DFT results

bond cleavage in HCOOH* to yield CHOH* and O* on Ir(211) with an acetylacetonate adlayer of 1.6 ligands nm⁻², 1.82 nm² cell, acac: acetylacetonate
functional: harmonic transition-state theory on rev-vdW-DF2
remark: this method missed its lab check on clean surfaces' barriers; the layer rearranges into a lower form than its reference; the layer has a lower arrangement that the search missed; counts from the reactant's rearranged layer; the top may be too high, as its layer is in a higher form than the reactant's; the search may have missed a lower arrangement of the layer
log10 of the forward rate coefficient in s⁻¹ at 200 °C: 4.5
log10 of the forward rate coefficient in s⁻¹ at 300 °C: 5.8
log10 of the forward rate coefficient in s⁻¹ at 400 °C: 6.6

PF$_2$(a) → PF(a) + F(a) on the Rh(100) facet
functional: harmonic transition-state theory on RPBE//rev-vdW-DF2
log10 of the forward rate coefficient in s⁻¹ at 200 °C: 7.8
log10 of the forward rate coefficient in s⁻¹ at 300 °C: 8.7
log10 of the forward rate coefficient in s⁻¹ at 400 °C: 9.3
300 °C reverse rate constant per site at unit coverages, log10(k/s⁻¹): 4.1

reaction Ni(Me-amd)2* → Ni(Me-amd)* + Me-amd* on Ni/Si-terminated NiSi(111) precovered with 5.2 Cl per nm², 1.54 nm² cell, Me-amd: N,N'-dimethylacetamidinate
functional: harmonic transition-state theory on RPBE//rev-vdW-DF2
remark: the layer rearranges into a higher form than its reference, and a lower one may exist; the saddle has no imaginary mode on a rigid slab; the surface itself rearranges; the search may have missed a lower arrangement of the layer; may be too fast, as any rise to the separated fragments isn't counted
log10 of the forward rate coefficient in s⁻¹ at 200 °C: 12.4
log10 of the forward rate coefficient in s⁻¹ at 300 °C: 12.4
log10 of the forward rate coefficient in s⁻¹ at 400 °C: 12.5

elementary step CH$_3$OH* → CH$_3$* + OH* over Ru(0001) in the presence of 2.0 preadsorbed CH$_2$CHCHCH$_2$ species per nm², 1.02 nm² surface supercell
functional: harmonic transition-state theory on rev-vdW-DF2
remark: this method missed its lab check on clean surfaces' barriers; a structure isn't fully relaxed; a lower path, on which other bonds change too, may exist
log10 of the forward rate coefficient in s⁻¹ at 200 °C: 1.7
log10 of the forward rate coefficient in s⁻¹ at 300 °C: 4.1
log10 of the forward rate coefficient in s⁻¹ at 400 °C: 5.8
300 °C reverse rate constant per site at unit coverages, log10(k/s⁻¹): -4.3
log10 of the reactive sticking probability at 300 °C, assuming no blocking by the layer: -7.6

the reaction CH2C(C)CH* → CH2CC* + CH* on Al-terminated D023-ZrAl3(110)
functional: harmonic transition-state theory on r2SCAN+rVV10//rev-vdW-DF2
remark: the same calculation in rev-vdW-DF2 missed its lab check on barriers
log10 of the forward rate coefficient in s⁻¹ at 200 °C: -2.0
log10 of the forward rate coefficient in s⁻¹ at 300 °C: 0.8
log10 of the forward rate coefficient in s⁻¹ at 400 °C: 2.8
300 °C reverse rate constant per site at unit coverages, log10(k/s⁻¹): 2.7

splitting of surface-bound SiHCl$_3$ into adsorbed SiHCl$_2$ and one chlorine adatom on the silicon-terminated (10$\bar{1}$2) face of NbSi$_2$ precovered with 11.7 fluorine atoms per square nanometer, 1.53 nm² surface supercell
functional: harmonic transition-state theory on RPBE//rev-vdW-DF2
remark: the surface itself rearranges; the layer rearranges into a lower form than its reference; the layer has a lower arrangement that the search missed; the barrier may be too high, as the path starts above the reactants' lowest state; counts from the reactant's rearranged layer; the top may be too high, as its layer is in a higher form than the reactant's; may include a further rebuilding of the surface; the reactant is unbound in this method, so this means little
log10 of the forward rate coefficient in s⁻¹ at 200 °C: -9.4
log10 of the forward rate coefficient in s⁻¹ at 300 °C: -5.7
log10 of the forward rate coefficient in s⁻¹ at 400 °C: -3.1

the reaction cyclo[CH2CH2CH2CH2CH2CH2]* → cyclo[CH2CH2CH2CH2CH2CH]* + H* on Si/Ti-terminated Ti5Si3(0001)
functional: harmonic transition-state theory on r2SCAN+rVV10//rev-vdW-DF2
remark: the same calculation in rev-vdW-DF2 missed its lab check on barriers; run without spin, with rev-vdW-DF2's change with spin added; the program warned about an electronic state
log10 of the forward rate coefficient in s⁻¹ at 200 °C: 8.8
log10 of the forward rate coefficient in s⁻¹ at 300 °C: 9.3
log10 of the forward rate coefficient in s⁻¹ at 400 °C: 9.7
300 °C reverse rate constant per site at unit coverages, log10(k/s⁻¹): -6.6
log₁₀ of the surface reaction probability per collision from the gas phase at 300 °C: -0.3

the reaction H2O* + I* → HI* + OH* on Al-terminated NiAl(100)
functional: harmonic transition-state theory on RPBE//rev-vdW-DF2
remark: a lower minimum lies just before the saddle; no saddle was found on the path
log10 of the site-normalized forward rate constant in s⁻¹ at unit coverages, 200 °C: 5.4
log10 of the site-normalized forward rate constant in s⁻¹ at unit coverages, 300 °C: 6.8
log10 of the site-normalized forward rate constant in s⁻¹ at unit coverages, 400 °C: 7.9

reaction CH$_3$NH* → CH$_3$* + NH* on Al/Cu-terminated θ-CuAl$_2$(101)
functional: harmonic transition-state theory on RPBE//rev-vdW-DF2
log10 of the forward rate coefficient in s⁻¹ at 200 °C: -7.1
log10 of the forward rate coefficient in s⁻¹ at 300 °C: -3.4
log10 of the forward rate coefficient in s⁻¹ at 400 °C: -0.8
300 °C reverse rate constant per site at unit coverages, log10(k/s⁻¹): -7.8

reaction Ti(N(CH3)2)2Cl2* → Ti(N(CH3)2)2Cl* + Cl* on Al-terminated Al3Ti(110) precovered with 2.9 N(CH3)2 per nm², 1.4 nm² surface supercell
functional: harmonic transition-state theory on rev-vdW-DF2
remark: this method missed its lab check on clean surfaces' barriers; the layer rearranges into a higher form than its reference, and a lower one may exist; the barrier may be too high, as the path starts above the reactants' lowest state; the program warned about an electronic state; may be too fast, as any rise to the separated fragments isn't counted
log10 of the forward rate coefficient in s⁻¹ at 200 °C: 5.2
log10 of the forward rate coefficient in s⁻¹ at 300 °C: 6.4
log10 of the forward rate coefficient in s⁻¹ at 400 °C: 7.2

SiHN(C(CH$_3$)(NCH(CH$_3$)$_2$))(CH(CH$_3$)$_2$)* → iPr-amd* + SiH* on the Co/Si-terminated CoSi$_2$(110) surface, iPr-amd: N,N'-diisopropylacetamidinate
functional: harmonic transition-state theory on optB88-vdW//rev-vdW-DF2
remark: the same calculation in rev-vdW-DF2 missed its lab check on barriers; the barrier may be too low, as DFT didn't follow the whole path
log10 of the forward rate coefficient in s⁻¹ at 200 °C: 6.5
log10 of the forward rate coefficient in s⁻¹ at 300 °C: 7.7
log10 of the forward rate coefficient in s⁻¹ at 400 °C: 8.6
300 °C reverse rate constant per site at unit coverages, log10(k/s⁻¹): 3.3

the reaction Al(CH3CH(CH2)CH3)3* → Al(CH3CH(CH2)CH3)2* + CH3CH(CH2)CH3* on Al/Sc-terminated Al3Sc(111) precovered with 6.9 Cl per nm², 2.03 nm² cell
functional: harmonic transition-state theory on r2SCAN+rVV10//rev-vdW-DF2
remark: the same calculation in rev-vdW-DF2 missed its lab check on clean surfaces' barriers; the layer rearranges into a higher form than its reference, and a lower one may exist; may be too fast, as any rise to the separated fragments isn't counted
log10 of the forward rate coefficient in s⁻¹ at 200 °C: 2.8
log10 of the forward rate coefficient in s⁻¹ at 300 °C: 4.5
log10 of the forward rate coefficient in s⁻¹ at 400 °C: 5.8